* hydrogen-terminated 4H-SiC(0001) surface, reaction SiCl2(g) + H* → SiHCl2* (insertion in a surface bond) at a surface Si atom, in-plane supercell area 0.98 nm²: HSE06-D3(BJ)//r2SCAN+rVV10 (remark: not checked against measurements) activation barrier (from the adsorbed state) 0.67 eV, transition-state energy (relative to the separated reactants) 0.15 eV, reverse barrier 1.71 eV, overall barrier (largest rise from any state to a later one) 0.67 eV